Crystal & Space group & System & Functional & Remark & Result \\
\hline
triclinic Ca$_{3}$RhZn$_{3}$ & P$\bar{1}$ & Vac$_{\mathrm{Zn}}^{0}$ (7-fold site), 28 atoms/cell & SG4 & - & electronic density of states near the Fermi level (within about 0.4 eV) 0.604 states/eV per atom \\
trigonal Rh$_{2}$Pt & P$\bar{3}$m1 & - & MS-B86bl & - & electronic density of states near the Fermi level (within about 0.4 eV) 1.452 states/eV per atom \\
trigonal ScNiAl & P31m & Vac$_{\mathrm{Ni}}^{0}$ (9-fold site), 27 atoms/cell & PBEsol & - & electronic density of states near the Fermi level (within about 0.4 eV) 0.710 states/eV per atom \\
orthorhombic Mg$_{2}$LaPd & Cmcm & - & LAK & - & electronic density of states near the Fermi level (within about 0.4 eV) 0.520 states/eV per atom \\
trigonal HfNbPtS$_{6}$ & P3m1 & Vac$_{\mathrm{S}}^{0}$ (site 3 of 6), 36 atoms/cell & HSE06+D3(BJ) & - & electronic density of states near the Fermi level (within about 0.4 eV) 0.087 states/eV per atom \\
Pt2Sn3 & P63/mmc & Cd substituting for Sn (10-fold site), 16.7% Cd & r2SCAN+SOC & - & electronic density of states near the Fermi level (within about 0.4 eV) 0.300 states/eV per atom \\
TiAuAl2 & P4/mmm & - & HSE03 & - & electronic density of states near the Fermi level (within about 0.4 eV) 0.391 states/eV per atom \\
MgLaScIn & F-43m & neutral Sc-on-La antisite, 32-atom cell & HSE12 & - & electronic density of states near the Fermi level (within about 0.4 eV) 0.531 states/eV per atom \\
BaPt3 & C2/m & Hf substituting for Ba (20-fold site), 1 in 9 & r²SCAN & - & electronic density of states near the Fermi level (within about 0.4 eV) 0.565 states/eV per atom \\
trigonal Ag$_{2}$Cu & P3m1 & Li$_{\mathrm{Ag}}$ (site 6 of 6), 1-in-24 replacement & PBEsol & - & electronic density of states near the Fermi level (within about 0.4 eV) 0.274 states/eV per atom \\
Y2Pt4Ga3Si & C222 & Pb substituting for Ga (4-fold site), 1 in 9 & r²SCAN & - & electronic density of states near the Fermi level (within about 0.4 eV) 0.409 states/eV per atom \\
RbAmCO5 & P63/mmc & W substituting for Am, 1 in 6 & PBEsol & doubtful & electronic density of states near the Fermi level (within about 0.4 eV) 0.376 states/eV per atom; near-E$_{F}$ spin polarization 99.96 % \\
ZrNb2Si2C5 & P3m1 & Sn substituting for C (next to 4 Nb), 1 in 20 & r2SCAN+SOC & - & electronic density of states near the Fermi level (within about 0.4 eV) 0.242 states/eV per atom \\
rock-salt tantalum carbide & Fm$\bar{3}$m & - & PBEsol & - & electronic density of states near the Fermi level (within about 0.4 eV) 0.313 states/eV per atom \\
hexagonal Y$_{5}$Ge$_{3}$ & P6$_{3}$/mcm & Bi$_{\mathrm{Y}}$ (8-fold site), 1-in-20 replacement & HISS & - & electronic density of states near the Fermi level (within about 0.4 eV) 0.401 states/eV per atom \\
cubic HfGe & Fm$\bar{3}$m & Vac$_{\mathrm{Ge}}^{0}$, 32 atoms/cell & r²SCAN & - & electronic density of states near the Fermi level (within about 0.4 eV) 0.276 states/eV per atom \\